Simulation summary

At the rev-vdW-DF2 level, Rh(acac)(cod) adsorbed on Rh(111) precovered with 10.2 Si per nm² (1.57 nm² cell, acac: acetylacetonate, cod: 1,5-cyclooctadiene) (remark: a bond is so stretched that an adsorbate may be little more than its pieces; an adsorbed state may be short-lived) shows a smallest bond length between Rh of the adsorbate and Si of the surface of 2.30 Å, a smallest bond length between O of the adsorbate and Si of the surface of 1.72 Å, a smallest bond length between C of the adsorbate and Si of the surface of 2.00 Å, a longest C-C bond length in the adsorbate of 1.55 Å, a maximum C-O bond length within the adsorbate of 1.46 Å and a maximum Rh-C bond length within the adsorbate of 2.31 Å.